DFT results

Formula	Case	Theory	Remark	Smallest-magnitude principal value of the ⁹¹Zr hyperfine tensor [MHz]	⁹¹Zr hyperfine interaction tensor eigenvalue of second-largest magnitude [MHz]	⁹¹Zr principal hyperfine coupling constant of largest magnitude [MHz]
monoclinic zirconium dioxide	In atom occupying a Zr lattice site (In(Zr)), charge 0, spin 1/2, about C1 symmetry, nucleus: Zr with 7 O at 2.09 to 2.20 Å, 2.09 Å from the atom with the most spin	HSE06	a lower, rearranged state exists; the isotropic part is numerically unsure by about 3 MHz; the isotropic part lacks core polarization	11.4	12.9	13.7